First-principles data

We ran rev-vdW-DF2 on the band of the rock of SiH2 bonded to I and O (mixed with the skeletal bend at SiH2 bonded to I and O; twist of SiH2 bonded to I and O; one mode per cell) at the reacting site after the step O-H* + SiH2I2 → O-SiH2I* + HI on amorphous SiO₂ with 4.1 OH/nm² (lateral cell size 1.5 nm²) (remark: not checked against measurements; one small patch, and a learned potential made the glass; the product may have lower forms) and found that its per-cell infrared absorption intensity for light polarized normal to the surface is 3.2 km/mol.

We ran rev-vdW-DF2 on the band of the wag of BH2 bonded to Ge and Si (one mode per cell) at the reacting site after the step BH3(g) + H* → BH2* + H2(g) (at a surface Ge atom next to Si) on (2×1) phase of H-covered Si(001) (lateral cell size 2.4 nm²) (remark: not checked against measurements; the product may have lower forms) and found that its per-cell infrared absorption intensity for light polarized normal to the surface is 1.6 km/mol.